amorphous Ni–Zr–P (48 at.% Ni, 27 at.% Zr and 25 at.% P) | r2SCAN meta-GGA (remark: a learned potential made the glass) | harmonic lattice specific heat CV at 100 K 0.222 J/(g K) | harmonic lattice specific heat CV at 150 K 0.296 J/(g K) | harmonic lattice specific heat CV at 200 K 0.336 J/(g K) | harmonic lattice specific heat CV at 250 K 0.360 J/(g K) | harmonic lattice specific heat CV at 300 K 0.374 J/(g K) | harmonic lattice specific heat CV at 400 K 0.390 J/(g K)
amorphous As–Se–S (10 at.% As, 76 at.% Se and 14 at.% S) | r2SCAN+rVV10 (remark: a learned potential made the glass) | harmonic lattice specific heat CV at 100 K 0.240 J/(g K) | harmonic lattice specific heat CV at 150 K 0.284 J/(g K) | harmonic lattice specific heat CV at 200 K 0.307 J/(g K) | harmonic lattice specific heat CV at 250 K 0.319 J/(g K) | harmonic lattice specific heat CV at 300 K 0.327 J/(g K) | harmonic lattice specific heat CV at 400 K 0.335 J/(g K)
amorphous HfLaAlOx (Hf:La:Al = 76:14:10) | r2SCAN+rVV10 (remark: a learned potential made the glass) | harmonic lattice specific heat CV at 500 K 0.341 J/(g K) | harmonic lattice specific heat CV at 600 K 0.353 J/(g K)
amorphous InSnZnWOx (In:Sn:Zn:W = 40:23:23:14) | r2SCAN+rVV10 (remark: a learned potential made the glass) | harmonic lattice specific heat CV at 500 K 0.429 J/(g K) | harmonic lattice specific heat CV at 600 K 0.443 J/(g K)